Simulation summary

* iron gallium germanide (Fe15GaGe4) (P4/mmm): DFT-r2SCAN (remark: metallic, and in good metals electrons carry most of the heat) B/G ratio 2.29, P-wave velocity V_P 5.66 km s⁻¹, transverse elastic wave velocity v_t 2.97 km s⁻¹, average elastic wave velocity v_m 3.32 km s⁻¹, θ_Debye 430 K, κ_min 1.2 W/mK
* francium ytterbium silver chloride (Fr2YbAgCl6) (Fm-3m): r2SCAN+rVV10 V/N 29.6 Å3/atom
* intermetallic Ca2Pt4Zn3In (P-4m2): DFT-r2SCAN size of the In NMR quadrupolar coupling C_Q 24.1 MHz, frequency of the uppermost In NQR line 4.01 MHz
* BaCuP2O7 (P-1): DFT-r2SCAN m_e*[100] 8.9 m_0